Computed values

| Compound | System | Functional | Remark | Result |
|---|---|---|---|---|
| gaseous SiH2FBr⁻ | doublet, anion of: bromofluorosilane | ωB97X-D3(BJ) | - | stockholder (Hirshfeld) charge on Si 0.06 e; charge on each hydrogen atom by Hirshfeld partitioning -0.12 e; stockholder (Hirshfeld) charge on F -0.31 e; stockholder (Hirshfeld) charge on Br -0.51 e; Si Hirshfeld spin population 0.67; Hirshfeld spin population per H atom 0.03 |
| crystalline InGaZnO4 (R3m) at a substitutional W doping level of 1.4×10²¹/cm³ (In-site fraction 11.1%) | gallium and zinc occupying different crystal layers, neutral dopant superlattice, r2SCAN cell parameters of the undoped host, site symmetry m (Cs), SOC excluded | HSE06 on r2SCAN geometries | not checked against measurements; dopant states pin the Fermi level, so the carrier count is an estimate | EF − E_CBM 0.503 eV |
| missing O atom near the interface of amorphous HfO2 with amorphous In3GaZn2O8 | 6.6 Å from interface 2 in a-In3GaZn2O8, coordinated by 1 Ga, 1 In and 1 Zn, EF at the a-In3GaZn2O8 VBM, chemical potential referenced to O2 molecules | HSE06 | one site in one model; the defect moves or rebonds away from this site; a nearby site is lower; a lower state of another sort isn't counted; not checked against measurements | formation energy (q = +1) 2.21 eV |
| Ga-Zn-O in the amorphous phase (Ga:Zn at. ratio 1:1) | H atom (neighbours Zn at 1.64 Å (which has 3 O), Ga at 2.01 Å (3 O); nearest O at 2.69 and 2.72 Å) at an O vacancy holding one H (charge -1; as H on metal; the missing O was bonded to 2 Ga and 2 Zn; nearest metals Ga at 1.5 Å, Ga at 1.6 Å, Zn at 1.9 Å, Zn at 2.4 Å and Zn at 2.9 Å) | LAK on r2SCAN geometries | such values missed their lab check, which had only other elements; a learned potential made the glass; metals trap two of the electrons, and in HSE06 such forms are almost never as stable as charge +1 | C_Q (e²qQ/h) of ²H 0.057 MHz; EFG asymmetry parameter η 0.15 |
| vitreous InGaZnO4 | reaction In-O + H2O → In-OH + H-O of one molecule with one In-O bond, at one 2.09 Å bond picked as typical, with the attacked In bonded to 5 O, and the leaving O to 1 Ga, 1 Zn and 1 In at angles of 102° and 137° to the bond | transition-state theory on r2SCAN+rVV10 | not checked against measurements; a learned potential made the glass; other bonds change too; the search is unsure in glasses with a metal; includes the molecule's move from another atom, where it may react more easily; rough, as the saddle's unstable mode wasn't resolved; the attacked bond doesn't fully break; no tunnelling or back reaction | intrinsic rate constant at 400 °C with the molecule in place at the bond (log10 of the value in s⁻¹) 2.0; intrinsic rate constant at 900 °C with the molecule in place at the bond (log10 of the value in s⁻¹) 6.8 |
| CH/Cu(111) | supercell area of 0.9 nm² | optB88-vdW//rev-vdW-DF2 | the surface itself rearranges | average formation energy per adsorbate at a coverage of 6.7 nm⁻², relative to gas-phase CH4 and H2 2.44 eV; average formation energy per adsorbate at a coverage of 10.0 nm⁻², relative to gas-phase CH4 and H2 2.60 eV |
| amorphous 1:3:2 indium-gallium-zinc oxide | Ga atom (neighbours O at 1.87, 1.88 and 1.89 Å; H at 1.56 Å; nearest metal Ga at 2.97 Å; 1.56 Å from the defect) at an O vacancy holding two H (charge +1; as two H on metals; the missing O was bonded to 1 In, 1 Ga and 2 Zn; nearest metals Ga at 1.7 Å, Zn at 1.9 Å, Zn at 2.3 Å, In at 2.8 Å and Zn at 3.5 Å) | r2SCAN | a learned potential made the glass; this form is never the stable one in HSE06 | Ns↑ − Ns↓ in the atom's PAW sphere 0.004 electrons; p component of the local spin magnetization in the PAW sphere 0.006 electrons; spin-up minus spin-down d occupation in the atom's PAW sphere 0.002 electrons |
| the gas-phase reaction HfCpCl3 + cyclo[NHSiH2NHSiH2] → Hf(NHSiH2NHSiH2Cl)CpCl2 | second reactant: a molecular model of a silazane ring of two Si; surface modeled: silicon nitride | transition-state theory with Eckart tunneling on PW6B95-D3(BJ)//ωB97X-D3(BJ) | not checked against measurements; a structure keeps a stray imaginary mode; overstated, as the saddle lies below the reactants | log₁₀ of the rate coefficient in cm³ molecule⁻¹ s⁻¹ at 100 °C in the high-pressure limit -15.1; log₁₀ of the rate coefficient in cm³ molecule⁻¹ s⁻¹ at 200 °C in the high-pressure limit -15.4; log₁₀ of the rate coefficient in cm³ molecule⁻¹ s⁻¹ at 300 °C in the high-pressure limit -15.6; log₁₀ of the rate coefficient in cm³ molecule⁻¹ s⁻¹ at 400 °C in the high-pressure limit -15.7 |
| isolated slab with 6 metal-atom layers built from bulk P21/c HfO2 in the (-111) orientation | bare, doped with 2 N for O and 1 O vacancy per 44 Å² cell, dopants in the outermost cation layer | r2SCAN+rVV10 | not checked against measurements | mean number of cations bound to N 3.5; average N–ligand distance in the first coordination shell 2.115 Å; mean QTAIM charge of N -1.66 e; shortest N–V_O distance 4.11 Å; min. N–N pair distance 2.71 Å; shortest distance from O vacancy to N 2.89 Å |
| F-43m SiGe containing 7.3×10²⁰ cm⁻³ of In_Si defects (3.12% of Si sites) | non-SOC calculation, ordered alloy host at its undoped r2SCAN lattice constants, periodic neutral impurity array | HSE06 on r2SCAN geometries | not checked against measurements | band velocity at EF normalised to the undoped value after correction for band folding by the dopant array 0.98; band-unfolding weight on the Fermi surface 78 %; relative In weight in the band's Fermi-surface states 6.9 %; projected weight of the undoped band on the atom to be replaced, at the Fermi surface 1.3 % |
| α-cristobalite SiO2(101) with 4.9 single silanols per nm² | reaction O-AlMe(OiPr)* + O3 → O-Al(OiPr)(CH2-OOOH)* (oxidant's insertion; following O-H* + AlMe2(OiPr) → O-AlMe(OiPr)* + CH4; the grafted Al is bonded to one O and one OH of the surface), 1.63 nm² cell | transition-state theory on rev-vdW-DF2//r2SCAN+rVV10 | not checked against measurements; one determinant describes ozone poorly | log10(rate/s⁻¹) per free site from the gas at 1 Torr, 100 °C -3.1; log10(rate/s⁻¹) per free site from the gas at 1 Torr, 200 °C -2.1; log10(rate/s⁻¹) per free site from the gas at 1 Torr, 300 °C -1.4; log10(rate/s⁻¹) per free site from the gas at 1 Torr, 400 °C -0.8; lg(k/s⁻¹), adsorbed state → TS, at 100 °C 3.1; lg(k/s⁻¹), adsorbed state → TS, at 200 °C 5.0 |
| clean Pt(111) | C atom (in C9H9O3Ru; bonded to 2 H, C and Ru; C-C 1.43 Å, C-Ru 2.18 Å) of the adsorbed product of the step Ru(dmbd)(CO)3 → C9H9O3Ru* + H* (Ru(dmbd)(CO)3 dissociates at a C-H bond of one of the diene's methyls; dmbd = 2,3-dimethylbutadiene), θ = 0.94 nm⁻² | PBEsol ΔSCF on r2SCAN+rVV10 geometries | not checked against measurements; the program warned about the relaxation's electronic state; the product may have lower forms; a charge-transfer final state, so the main line may lie higher | core-level C 1s binding-energy shift (relative to C bonded to 2 H, C and Ru in gaseous Ru(dmbd)(CO)3, after adding the adsorbate-free surface's work function) -0.09 eV |
| vitreous ZrSiO4 | reaction Zr-O + H2O → Zr-OH + H-O of one molecule with one Zr-O bond, one typical bond, r(Zr–O) = 1.99 Å, CN(attacked Zr) = 8 O, CN(leaving O) = 1 Si + 1 Zr, θ at O = 160° relative to the bond | PBE0-D3(BJ) on r2SCAN+rVV10 geometries | a learned potential made the glass; the attacked bond doesn't fully break; a higher saddle may lie on the way | computed transition-state band gap at Γ 5.68 eV |
| alpha-silicon nitride | substitutional arsenic on the silicon site, Wyckoff position 6c, coordinated by 4 N at an average distance of 1.74 Å | r2SCAN | - | net atomic charge of As from Bader analysis, defect charge state +1 2.43 e; net atomic charge of As from Bader analysis, defect charge state -1 1.49 e; net atomic charge of As from Bader analysis, defect charge state -3 0.42 e |
| bixbyite-type Y2O3(111) prehydroxylated with 3.1 OH/nm² in bridge sites, after uptake of 1.0 HF/nm² | 1.94 nm² supercell | r2SCAN+rVV10 | - | HOMO level of the slab's upper half relative to vacuum -5.23 eV; conduction band minimum of the slab's upper half relative to vacuum -1.17 eV |
| metathesis reaction HfCl4 + Si2H6 → HfHCl3 + SiH3SiH2Cl in the gas phase | - | r2SCAN-D4//ωB97X-D3(BJ) | not checked against measurements | reaction enthalpy ΔHr (298 K) 119.2 kJ mol⁻¹ |
| amorphous In-Ga oxide (In:Ga = 1:1) | O atom (bonded to 2 In and 2 Ga; to 1 In and 2 Ga without the defect; 3.56 Å from the defect) at an O vacancy (charge +2; the missing O was bonded to 3 In and 1 Ga; nearest metals In at 2.2 Å, Ga at 2.3 Å, In at 2.5 Å, In at 2.6 Å and Ga at 3.8 Å) | r2SCAN | not checked against measurements; a learned potential made the glass; without the cell's charged background, about 0.2 eV higher per unit of positive charge; with the core hole its sign may differ | O 1s BE shift (initial state only) vs. mean O BE of the defect-free film 0.64 eV; initial-state chemical shift of the O 1s XPS binding energy from the same atom's defect-free value 0.14 eV |
| the reaction H2* + O* → OH* + H* on Mo(110) precovered with 10.7 O per nm² | 1.12 nm² cell | optB88-vdW//rev-vdW-DF2 | the same calculation in rev-vdW-DF2 missed its lab check on clean surfaces' barriers; the layer rearranges into a lower form than its reference; the layer has a lower arrangement that the search missed; the layer rearranges into a higher form than its reference, and a lower one may exist | reverse activation barrier from the separately adsorbed products 1.56 eV |
| polar orthorhombic (Pca21) HfO2 with Al on 6.25% of the cation sites and F on 3.12% of the anion sites | stress-free, one quasi-random Hf30Al2O62F2 cell | HSE06 | - | one third of the trace of the static dielectric tensor at fixed strain 21.4; ε11^S (static, a = long axis) 18.5; ε22(0), electronic plus ionic, at fixed strain 23.0; ε33^S (static, polar axis c) 22.7 |
| single N2 molecule on a free-standing h-BN monolayer with a pore formed by removing one six-membered ring and passivating each of the 6 edge atoms with one H | at the saddle point for passage through the sheet | HSE06-D3(BJ) on r2SCAN+rVV10 geometries | - | computed occupied–unoccupied gap at the Brillouin-zone centre (72-atom periodic sheet) 4.66 eV |
| aqueous cleavage of the Si-O bond of Si(CH3)3-OSi(OH)3 (a cluster model of a silylated oxide or low-k film) by OH⁻ with N(CH3)4⁺ | 1 M pre-complexed etchant, +3 explicit H2O, associative route | ωB97M-V/SMD//B3LYP-D4 | this method missed its lab check | ΔEel(separated reactants → reactant complex) -92.5 kJ mol⁻¹; electronic energy of transition state 1 (silicon–oxygen bond formation) referenced to the infinitely separated reactants -0.2 kJ mol⁻¹; relative electronic energy of the adduct intermediate (separated reactants set to zero) -21.9 kJ mol⁻¹; ΔE(TS2, Si–O cleavage) relative to separated reactants -12.1 kJ mol⁻¹; product complex (PC) electronic energy relative to infinitely separated reactants -81.1 kJ mol⁻¹ |
| RhCl(PF3)(ads) → RhCl(ads) + PF3(ads) on N-covered Rh(111), initial N coverage 6.0 atoms nm⁻² | supercell area of 1.01 nm² | r2SCAN+rVV10//rev-vdW-DF2 | this method puts whole depositions too far uphill; the layer rearranges into a lower form than its reference; the layer has a lower arrangement that the search missed; the slab's lower magnetic state isn't used | energy change of the surface reaction, each species adsorbed on its own -0.19 eV |
| bond scission of adsorbed WHCl5 that gives WCl5* and H* on tungsten (110) | - | harmonic transition-state theory on rev-vdW-DF2 | this method missed its lab check on barriers; the saddle is mainly another motion than the bond's breaking | log10 of the reverse rate constant in s⁻¹ at 300 °C, per site at unit coverages 1.0 |
| conversion of H2O and Ga(OH)2(AsH2)(H2O) to AsH3 and Ga(OH)3(H2O) in an aqueous medium | 1 M undissociated species in pure water, implicit solvent only | PBE0-D3(BJ)/SMD//B3LYP-D4 | checked against only a few measurements | Gibbs free energy change for the reaction at 25 °C 5.7 kJ mol⁻¹ |